Calculated properties

HSE06 on r²SCAN geometries gives niobium-doped R3m InGaZnO4 with a dopant concentration of 1.4×10²¹ cm⁻³ (11.1% of the indium sites) (crystal with Ga and Zn in separate layers, periodic array of neutral dopants, at the undoped r2SCAN lattice, site symmetry m, no spin-orbit coupling) (remark: not checked against measurements; another form is close in energy, and other methods may prefer it) a calculated mean energy of the majority-spin Nb d level in the gap (above the valence band edge) of 2.53 eV, a calculated bottom of the majority-spin Nb d level in the gap (above the valence band edge) of 2.51 eV, a calculated top of the majority-spin Nb d level in the gap (above the valence band edge) of 2.55 eV, a filling of the majority-spin Nb d level in the gap of 100 % and a share on Nb of the majority-spin Nb d level in the gap of 77 %.